Computed values

Q: What does G0W0@ωB97X-D3(BJ)//ωB97X-D3(BJ) give for gaseous GeF3I (name: trifluoroiodogermane) (remark: not checked against measurements)?
A: The electron binding energy of occupied level 8, numbered downward from the highest with degenerate levels taken together is 23.2 eV and the electron binding energy of occupied level 9, numbered downward from the highest with degenerate levels taken together is 37.2 eV.